Computed values

Within r²SCAN+SOC, a neutral C interstitial in AlCZr3 in Cmcm (supercell size: 30 atoms) is found to have a N(E) within ~0.4 eV of E_F of 0.578 states/eV per atom.

Within HSE, Mg2YPd3 in P4/mmm is found to have a N(E) within ~0.4 eV of E_F of 0.365 states/eV per atom.

Within HSE, Sr substituting for Ta (site 1 of 2) in bismuth tantalate in P-1 (on 1 of 4 sublattice sites) is found to have a substitution energy E_sub of 6.83 eV.

Within DFT-LDA, Hf2N4Zr3(10-10) surface in P-3m1 (11.1 Å thick) is found to have a N(E) within ~0.2 eV of E_F of 0.567 states/eV per atom.

The (100) surface of Cd2ZnTe3 in C2 (20.2 Å film) was studied in HISS+SOC, where its IP equals 5.72 eV.

Mo substituting for Ta in GeTaW in P31m (on 1 of 9 sublattice sites) was studied in GAM, where its N(E) within ~0.4 eV of E_F equals 0.382 states/eV per atom.

Ag2GaBO4 in I-4 was studied in HSE03, where its calculated bandgap equals 1.82 eV.

Within r²SCAN, Pd substituting for Co in a sheet of cobalt dioxide (on 1 of 12 sublattice sites) is found to have a N(E) within ~0.4 eV of E_F of 0.442 states/eV per atom, an electron spin polarization in an energy window around E_F of -86.52 %, a net spin magnetic moment per cell of 11 μB and a largest local magnetic moment (spin contribution) of 0.854 μB.

Sn substituting for Si in Fe2GeLa2Si in P4mm (on 1 of 4 sublattice sites) was studied in HISS+SOC (remark: doubtful: the cells may be in different spin or electronic states, so their differences needn't come from the stated change), where its N(E) within ~0.4 eV of E_F equals 0.537 states/eV per atom.

Sc5Co2Ag in Fmmm was studied in GGA-PBEsol, where its N(E) within ~0.4 eV of E_F equals 1.012 states/eV per atom.

Sr5Tl3 in Fmmm was studied in GGA-PBEsol, where its N(E) within ~0.4 eV of E_F equals 1.118 states/eV per atom.

Within r²SCAN, KLi2Na2Rb3Te4 in Fmm2 (remark: doubtful) is found to have a harmonic average of the effective mass of holes over crystal directions of 1.008 m_0.

Al2As4Ga3Sb(010) surface in Cm (6.1 Å thick) was studied in r²SCAN, where its surface energy per unit area equals 0.76 J/m².

AsGa5P2Sb2 in Imm2 was studied in MACE-MPA-0 (machine-learned potential), where its minimum optical phonon frequency ω_min at the Γ point (imaginary modes negative) equals 51.06 cm⁻¹.

layered perovskite Sr2RuO4 in I4/mmm was studied in r²SCAN+D3(BJ), where its N(E) within ~0.4 eV of E_F equals 0.456 states/eV per atom.

Cd substituting for Zn (site 2 of 3) in Y2AgZn4Al3 in C222 (1 in 12) was studied in HSE (remark: doubtful: it includes the strain energy of another functional's geometry), where its substitution energy E_sub equals 0.33 eV.